Computed values

We ran DFT (PBEsol) on a (100)-oriented Fe₅MnNi₆ surface (space group C2/m) (18.2 Å thick film) and found that its mean NN distance is 2.447 Å, its height difference between the highest and lowest nuclei in the film is 16.27 Å and its minimum interatomic distance is 2.432 Å.
We ran SOGGA on the (010) surface of LaCrSe3 (space group Pnma) (3.9 Å film) and found that its largest local spin magnetic moment μ_spin is 2.744 Bohr magnetons.
When AlMnPt₂ (space group P4/mmm) is calculated with DFT (PBEsol) (remark: not the ground state), the magnetization M is 1.06 Bohr magnetons per atom.
When AsNi₅Si (space group P4/mmm) is calculated with OFR2, the DOS near EF (about ±0.4 eV) is 0.536 states/eV per atom.
When the (100) surface of Ni4ZnO5 (space group C2/m) (4.3 Å film) is calculated with PBEsol+DMFT (remark: not the ground state), the computed electronic band gap is 0.28 eV.
When a (100)-oriented MgPd₄Pt surface (space group Cmmm) (5.9 Å thick film) is calculated with HISS, the DOS near EF (about ±0.2 eV) is 0.461 states/eV per atom.
When a (112̄0)-oriented La₂PTe surface (space group R3m) (8.5 Å thick film) is calculated with r2SCAN+SOC, the DOS near EF (about ±0.2 eV) is 0.531 states/eV per atom.
When Bi substituting for Sb in Sr2ScSbO6 (space group C2/m) (1 in 4) is calculated with r2SCAN meta-GGA, the cell length a is 9.887 Å, the lattice parameter b is 5.714 Å, the cell parameter along the c axis is 5.750 Å, the average distance from the dopant site to its 6 nearest neighbors is 2.068 Å and the change in average atomic volume is 1.519 %.
When a (100)-oriented AlAs₅BGa₃ surface (space group Imm2) (3.8 Å thick film) is calculated with HSE06 hybrid DFT, the ionization potential (IP) is 5.53 eV.
We ran SevenNet-0 (machine-learned potential) on the V_K[0] defect in B₂K₂S₇ (space group P1̄) (relative to the pure elements, supercell of 44 atoms) and found that its formation enthalpy is 2.50 eV.
We ran DFT-LDA on a (110)-oriented CrGa₂Ir surface (space group Fm3̄m) (10.7 Å thick film) and found that its magnetization M is 0.80 Bohr magnetons per atom.
When ZrBi (space group P213) is calculated with DFT (PBEsol), the DOS near EF (about ±0.4 eV) is 0.498 states/eV per atom, the arithmetic mean of the Voigt and Reuss shear moduli is 53.75 GPa, the modulus of elasticity (Hill average) is 137.1 GPa, the C11 is 198.0 GPa, the C12 is 53.46 GPa and the C44 is 44.02 GPa.
We ran DFT (PBEsol) on a (010)-oriented AgCuNiSn surface (space group P2₁/m) (8.6 Å thick film) and found that its DOS near EF (about ±0.2 eV) is 0.477 states/eV per atom.
We ran HSE06 hybrid DFT on a (110)-oriented Bi₂O₆Se surface (space group Ccce) (5.3 Å thick film) and found that its computed lowest direct bandgap is 4.421 eV.
We ran DFT-LDA on HfMn₂Ti₃ (space group P4/mmm) and found that its DOS near EF (about ±0.4 eV) is 1.267 states/eV per atom.
We ran PET-OMat-S (machine-learned potential) on SrZnGa (space group P63/mmc) (remark: doubtful: it relaxed to a cell whose proportions differ from the given one's by over 8%) and found that its enthalpy of formation is -0.37 eV atom⁻¹.